Crystal & Space group & Functional & Calculated density [g cm⁻³] & Energy relative to competing phases [meV/atom] & Cohesive energy (E$_{coh}$) [eV/atom] & DOS at E$_F$ [per eV per atom] \\
\hline
CaPt$_2$Zn$_2$ & I4/mmm, #139 & r²SCAN+rVV10 & 10.19 & 58 & 4.28 & 0.33 \\